Calculated properties

| Crystal | Space group | System | Functional | Remark | Result |
|---|---|---|---|---|---|
| gas-phase ion-pair formation e⁻ + AsH2(NMe2) → AsH2⁻ + NMe2⁺ (rearranged) + e⁻ | - | - | CCSD(T)//ωB97X-D3(BJ) | not checked against measurements | thermochemical threshold energy at 0 K 6.81 eV |
| zinc-blende indium phosphide | F-43m | substitutional Rh on the In site (RhIn), net magnetization 1 μB (q = +1), 2 μB (q = 0) | HSE06 + one-dimensional multiphonon theory | the spin is unsure; from an extrapolated curve; such values missed their lab check badly, and real capture can be far faster | direct multiphonon capture cross-section at 300 K (hole capture at charge 0) 2.2e-16 cm²; direct multiphonon capture cross-section at 150 K (hole capture at charge 0) 2.2e-17 cm²; direct multiphonon capture cross-section at 450 K (hole capture at charge 0) 7.4e-16 cm²; direct multiphonon capture coefficient at 300 K (hole capture at charge 0) 3.1e-09 cm³/s; activation energy of the capture cross-section near 300 K (hole capture at charge 0) 0.09 eV |
| the transition state of the gas-phase ligand exchange NbCl5 + GeH4 → NbHCl4 + GeH3Cl | - | singlet path | ωB97X-D3(BJ) | - | Nb-Cl distance (breaking bond) 2.55 Å; Nb-Cl Mayer bond order (breaking bond) 0.64; Ge-H distance (breaking bond) 1.81 Å; Ge-H Mayer bond order (breaking bond) 0.30; Nb-H distance (forming bond) 1.80 Å; Nb-H Mayer bond order (forming bond) 0.60 |
| otherwise H-covered Si(110) | - | band of the Si-H stretch of SiH bonded to Ge and two Si (one mode per cell) at the reacting site after the step SiH3CH3(g) → SiH2CH3* + H* (at two bonded surface atoms (bare Ge and bare Ge)), 1.3 nm² cell | DFT-PBEsol | not checked against measurements; the product may have lower forms | infrared intensity (per cell, field normal to the surface) 6.6 km/mol |
| hydroxylated bixbyite In2O3(111), OH_br density = 3.4 nm⁻² (br = bridging) | - | reaction O-InMe2* + O → O-InOMe* + Me (ligand's substitution by a radical; following O-H* + InMe3 → O-InMe2* + CH4; the grafted In is bonded to one O and one OH of the surface), A = 1.78 nm² per surface cell | HSE06-D3(BJ)//r²SCAN+rVV10 | not checked against measurements; no saddle was found | overall barrier (largest rise from any state to a later one, desorption included) 0.30 eV |
| amorphous Ga2O3 | - | H atom (of a hydroxyl; nearest O at 0.985 and 1.76 Å; its O has Ga at 1.89 Å (which has 4 O), Ga at 2.05 Å (5 O)) at interstitial H (charge -1; as a hydroxyl; nearest metals Ga at 2.3 Å, Ga at 2.3 Å, Ga at 2.4 Å, Ga at 2.5 Å and Ga at 2.9 Å) | LAK on r²SCAN geometries | such values missed their lab check, which had only other elements; a learned potential made the glass; metals trap two of the electrons; includes a lasting rearrangement of the glass | quadrupole coupling C_Q of ²H 0.221 MHz; field-gradient asymmetry η 0.12 |
| monoclinic HfO2 | P21/c | Sc on Hf's site next to a vacancy of O, charge +1, on the O site with 3 Hf at 2.04 to 2.14 Å, atom: O with 2 Hf at 2.00 to 2.10 Å and 1 Sc at 2.14 Å, 2.1 Å from the defect | DFT-r2SCAN | - | Bader charge of O (ground state) -1.31 e; change in the Bader charge of O (from the perfect crystal) -0.02 e |
| the gas-phase ligand exchange MoHCp(CO)3 + Zn(C2H5)2 → Mo(C2H5)Cp(CO)3 + ZnH(C2H5) | - | - | transition-state theory with Eckart tunneling on PBE0-D3(BJ)//ωB97X-D3(BJ) | not checked against measurements; a lower saddle may exist | log10 of the rate constant in cm³ molecule⁻¹ s⁻¹ (100 °C, high-pressure limit) -42.0; log10 of the rate constant in cm³ molecule⁻¹ s⁻¹ (200 °C, high-pressure limit) -36.5; log10 of the rate constant in cm³ molecule⁻¹ s⁻¹ (300 °C, high-pressure limit) -32.9; log10 of the rate constant in cm³ molecule⁻¹ s⁻¹ (400 °C, high-pressure limit) -30.3 |
| LiRh3 intermetallic | Imm2 | - | DFT-HSE06 | not checked against measurements | ballistic conductance per area (across the (111) plane) 1.30 ×10¹⁵ S/m²; ballistic conductance per area (mean over all planes) 1.13 ×10¹⁵ S/m² |
| a single Sb adatom on monolayer 1T-PtS2 | - | - | r²SCAN+rVV10 | not checked against measurements; functionals disagree on its spin | adsorption energy from the free atom (negative if bound) -0.639 eV |
| ordered Mg0.25Zn0.75Se | P-43m | interstitial Si (Si_i), alloy with ordered site occupancies | r²SCAN with HSE06 band edges | a lower state may be missing | zero phonon line (hole capture at charge +1) 1.37 eV; relaxation energy (hole capture at charge +1) 0.95 eV; mean phonon energy (hole capture at charge +1) 16 meV; lower bound on the Huang Rhys factor (hole capture at charge +1) 58.0; classical barrier to nonradiative capture (hole capture at charge +1) 0.05 eV |
| substitutional Al on an Ga site with added F near the amorphous HfO2/amorphous InGaZnO4 interface | - | within non-crystalline InGaZnO4, 2.9 Å from interface no. 1 | DFT-HSE06 | one site in one model; this method missed its lab check | isotropic O-17 hyperfine coupling of the atom with the most spin (charge state 0) -41.3 MHz |